We ran r2SCAN on AlGa₂BP₄ (space group P3m1, trigonal) ((101̄0) in-plane biaxial strain of +3%) (remark: without LO-TO splitting) and found that its maximum zone-center phonon frequency (no LO-TO splitting) is 656 1/cm.

When HfSeH₂ (space group R3m, rhombohedral) (-2.25% biaxial strain in (0001), no Poisson relaxation) is calculated with vdW-DF3-opt1 (remark: without LO-TO splitting), the maximum zone-center phonon frequency (no LO-TO splitting) is 1516 1/cm.

We ran PET-OMAD-S+D3(BJ) (machine-learned potential) on PbSnMg₂S₂Se₂ (space group Cm, monoclinic) and found that its shear sound speed (polycrystalline) is 2.348 km/s and its elastic Debye temperature θ_D is 280.2 K.

When W2SeS2Te (space group Cm) is calculated with r²SCAN+rVV10, the crystallographic density D_x is 8.528 g cm⁻³, the avg. NN distance r_NN is 2.478 angstrom, the a is 27.18 angstrom, the unit cell dimension b is 3.287 angstrom, the lattice constant c is 5.665 angstrom and the conventional unit cell angle β is 100.8 deg.

When V2Nb2CN (space group P3m1) is calculated with r2SCAN, the DOS near E_F (about ±0.2 eV) is 0.463 states/eV per atom.

When AgKCsSb (space group P2₁/m, monoclinic) ((001) in-plane biaxial strain of -1.2%) is calculated with r2SCAN, the strain energy per atom is 0.569 meV atom⁻¹ and the mean biaxial stress (tension positive) is -0.203 GPa.

When Fe2TaGe (space group Fm-3m) is calculated with r2SCAN, the DOS near E_F (about ±0.2 eV) is 0.638 states/eV per atom, the mean Fermi velocity ⟨v_F⟩ is 1.769 10⁵ m/s, the electron spin polarization in an energy window around E_F is 87.12 % and the maximum spin magnetic moment on a single atom is 0.722 Bohr magnetons.

We ran LDA on MnSb₂ (space group I4/mcm, tetragonal) and found that its lowest zone-center optical phonon frequency (negative if imaginary) is 89.68 1/cm.